First-principles data

## H-terminated diamond(100)-(2×1), one H per dimer atom, etch step (*C)2(*CH)CH + HCl(g) → (*C)2(*CH)CCl + H2(g) (HCl replacing H), simulation box with 1.01 nm² in-plane area
r²SCAN+rVV10 results
C–Cl distance of the newly created bond at the product geometry: 1.82 angstrom